Computed values

Within r2SCAN, Ag2BeSnS4 [No. 82] is found to have a one-dimensional rms displacement of Ag atoms at 0 K of 0.054 angstrom, a one-dimensional rms displacement of Be atoms at 0 K of 0.071 angstrom, a one-dimensional rms displacement of Sn atoms at 0 K of 0.039 angstrom and a one-dimensional rms displacement of S atoms at 0 K of 0.053 angstrom. CaSb2 [No. 11] was studied in r2SCAN, where its phonon energy at which the cumulative resistivity at 77 K reaches 50% of its total equals 6.6 meV. Conduction-band electrons in V2O5 [No. 14] was studied in r2SCAN with spin–orbit coupling, where its thermoelectric power (TEP) at 600 K with doping of 1e+18 per cubic centimetre equals -671 μV K⁻¹, its thermoelectric power (TEP) at 600 K with doping of 1e+19 per cubic centimetre equals -474 μV K⁻¹, its thermoelectric power (TEP) at 600 K with doping of 1e+20 per cubic centimetre equals -286 μV K⁻¹ and its thermoelectric power (TEP) at 600 K with doping of 1e+21 per cubic centimetre equals -134 μV K⁻¹. Within r2SCAN+U, α-Cr2O3 is found to have a pressure dependence ∂ν_i/∂P of the highest-frequency vibration of 4.5 cm-1/GPa, a γ_i of the highest-frequency mode of 1.54, a minimum mode Grüneisen parameter for frequencies at or above 50 cm-1 of 0.34 and a bulk modulus (K) of 233 GPa. As measured, it has a bulk modulus of 224 GPa (corundum). CaHfN2 [No. 166] was studied in r2SCAN, where its calculated spin-orbit-corrected direct band-gap energy equals 1.57 eV. Sr2MgAs2 [No. 36] was studied in r2SCAN+rVV10 and r2SCAN, where its frequency ω of the strongest infrared-active mode equals 151 cm^-1, its integrated intensity of the strongest infrared absorption band equals 263 km/mol, its summed IR intensity ΣI_IR equals 1397 km/mol and its highest polar LO phonon frequency equals 308 cm^-1. Within r2SCAN, LaNiGe2 [No. 63] is found to have an ω_p of 4.3 eV, a ⟨v_F²⟩^(1/2) of 0.55 ×10⁶ m/s, a spin-summed density of states at the Fermi energy of 0.45 per eV per atom, an electron-phonon coupling strength of 0.40, a transport electron-phonon coupling constant of 0.41 and a median phonon energy weighted by α_tr²F(ω)/ω of 15 meV. Within r2SCAN+U, GeV3O9 [No. 9] is found to have a calculated band gap of 0.79 eV. Within r2SCAN, ScSeS [No. 12] is found to have an rms displacement of Sc along the a axis at 298 K of 0.108 angstrom, an rms displacement u_rms of Sc along [010] at T = 298 K of 0.089 angstrom, an rms displacement of Sc along c at 298 K of 0.089 angstrom, an rms displacement of Se along the a axis at 298 K of 0.104 angstrom, an rms displacement u_rms of Se along [010] at T = 298 K of 0.102 angstrom and an rms displacement of Se along c at 298 K of 0.119 angstrom. Conduction-band electrons in SrSc2S4 [No. 62] was studied in r2SCAN with spin–orbit coupling, where its maximum S²σ/τ at 600 K for abs(S) ≥ 100 μV/K equals 11 ×10¹⁰ W/(m K² s) and its maximum S²σ/τ at 900 K for abs(S) ≥ 100 μV/K equals 22 ×10¹⁰ W/(m K² s). V2O3(SeO4)2 [No. 15] (temperature: 600 K) was studied in r2SCAN, where its third-order force as a percentage of the second-order force for classical thermal displacements equals 22, its four-phonon scattering as a percentage of all scattering of heat-carrying phonons equals 20 and its percentage contribution of tunneling to thermal conductivity equals 38. Ni(NO3)2 [No. 205] was studied in r2SCAN+U and HSE06, where its frequency ω of the strongest infrared-active mode equals 1378 cm^-1, its integrated intensity of the strongest infrared absorption band equals 4959 km/mol, its summed IR intensity ΣI_IR equals 5509 km/mol and its highest polar LO phonon frequency equals 1483 cm^-1.